1. Sn3Hg3Se2Te4 (C2/m), C2/m order with 50% unlike pairs: MS0 (remark: doubtful: it includes the strain energy of another functional's geometry) ΔE vs. Cm order -7.148 meV atom⁻¹
2. ordered GeSe₀.₂₅S₀.₇₅ (Pm, monoclinic), Pm-ordered, unlike-pair fraction 50%: r²SCAN+rVV10 ΔE vs. Cm order -1.727 meV atom⁻¹
3. ordered MgYRh₂Sn₀.₅Si₁.₅ (P-1, triclinic), P-1-ordered, unlike-pair fraction 42%: HISS (remark: doubtful: it includes the strain energy of another functional's geometry) ΔE vs. Cm order -5.920 meV atom⁻¹
4. GeHgLi₂S₃Se (P1, triclinic), P1-ordered, unlike-pair fraction 67%: AM05 (remark: doubtful: it includes the strain energy of another functional's geometry) ΔE vs. Cm order 1.681 meV atom⁻¹
5. ordered NaBa₀.₅Sr₀.₅BO₃ (C2/m, monoclinic), C2/m-ordered, unlike-pair fraction 40%: HSE06 (remark: doubtful: it includes the strain energy of another functional's geometry) ΔE vs. Cm order -0.405 meV atom⁻¹
6. AgInMgSSe₂ (P1, triclinic), P1-ordered, unlike-pair fraction 50%: HSE12s (remark: doubtful: it includes the strain energy of another functional's geometry) ΔE vs. Cm order -12.20 meV atom⁻¹
7. Ge₃NiPdRu₂Si (P1, triclinic), P1-ordered, unlike-pair fraction 17%: HSE12s (remark: doubtful: it includes the strain energy of another functional's geometry) ΔE vs. Cm order -6.773 meV atom⁻¹
8. Si2S3Se (P-1), P-1 order with 0% unlike pairs: r²SCAN+D4 (remark: doubtful: it includes the strain energy of another functional's geometry) ΔE vs. Cm order -1.751 meV atom⁻¹
9. AlGa₃In₂Se₆ (P1, triclinic), P1 site ordering: LDA (remark: doubtful: it includes the strain energy of another functional's geometry) ΔE vs. Cm order 0.768 meV atom⁻¹
10. BaAg2SiS3Se (P21): mBEEF (remark: doubtful: it includes the strain energy of another functional's geometry) ΔE vs. Cm order 0.086 meV atom⁻¹
11. Ge2Bi2Te5 (P1), P1 order with 56% unlike pairs: PET-OMat-S (machine-learned potential) ΔE vs. Cm order 0.465 meV atom⁻¹